{"compound": "ferroelectric orthorhombic HfO₂", "system": "lutetium-for-hafnium substitution (LuHf), charge 0, spin 1/2, about C1 symmetry, nucleus: Hf with 7 O at 2.05 to 2.20 Å, 3.17 Å from the atom with the most spin", "method": "PBEsol on HSE06 geometries", "remark": "a lower, rearranged state exists; the defect's images may have set the spin's place; the electron may be partly the host's own; the isotropic part lacks core polarization", "¹⁷⁷Hf isotropic hyperfine parameter a_iso [MHz]": -6.72, "dipolar ¹⁷⁷Hf hyperfine coupling constant T (A∥ = a_iso + 2T) [MHz]": -0.16}